Calculated properties

Zn$_{4}$Sr$_{3}$Ge$_{4}$ in Immm was studied in r²SCAN, where its permittivity at 633 nm (ε1) equals 19 and its permittivity at 633 nm (ε2) equals 25. Nb6InSn in Amm2 was studied in r²SCAN, where its permittivity at 633 nm (ε1) equals 0.19 and its permittivity at 633 nm (ε2) equals 24. SnPdV$_{6}$ in Pm$\bar{3}$ was studied in r²SCAN, where its permittivity at 633 nm (ε1) equals -0.12 and its permittivity at 633 nm (ε2) equals 29. Within r²SCAN, Ag$_{8}$OF$_{6}$ in R$\bar{3}$ is found to have a permittivity at 633 nm (ε1) of 5.4 and a permittivity at 633 nm (ε2) of 3.1. AlPdMgSc in F$\bar{4}$3m was studied in r²SCAN, where its permittivity at 633 nm (ε1) equals -1.3 and its permittivity at 633 nm (ε2) equals 26. Within r²SCAN, MnPd4Pt4 in I4/mmm is found to have a permittivity at 633 nm (ε1) of -12 and a permittivity at 633 nm (ε2) of 22. Zr$_{3}$Sc in Pmmn was studied in r²SCAN, where its permittivity at 633 nm (ε1) equals -0.99 and its permittivity at 633 nm (ε2) equals 27. Within r²SCAN, PtNb$_{3}$N in Cmcm is found to have a permittivity at 633 nm (ε1) of 0.64 and a permittivity at 633 nm (ε2) of 31. Within r²SCAN, Y3GeS2 in P-3m1 is found to have a permittivity at 633 nm (ε1) of 3.1 and a permittivity at 633 nm (ε2) of 9.7. Within r2SCAN+rVV10, PdLaSb$_{3}$ in Pbcm is found to have a permittivity at 633 nm (ε1) of -1.2 and a permittivity at 633 nm (ε2) of 18. Within r²SCAN, InTi$_{4}$SbN$_{2}$ in P$\bar{6}$m2 is found to have a permittivity at 633 nm (ε1) of -1.4 and a permittivity at 633 nm (ε2) of 19. Within r²SCAN, InEuN in P4/nmm is found to have a permittivity at 633 nm (ε1) of -2.5 and a permittivity at 633 nm (ε2) of 5.2. Within r²SCAN, Pd$_{3}$Mg$_{5}$ in P$\bar{6}$2m is found to have a permittivity at 633 nm (ε1) of -8.1 and a permittivity at 633 nm (ε2) of 10. Within r²SCAN, W$_{3}$V$_{2}$ in P$\bar{1}$ is found to have a permittivity at 633 nm (ε1) of -1.1 and a permittivity at 633 nm (ε2) of 24. Within r²SCAN, Ca2NiRhGe4 in Amm2 is found to have a permittivity at 633 nm (ε1) of 0.32 and a permittivity at 633 nm (ε2) of 11. Mg2CuGa in P21/m was studied in r²SCAN, where its permittivity at 633 nm (ε1) equals -12 and its permittivity at 633 nm (ε2) equals 26.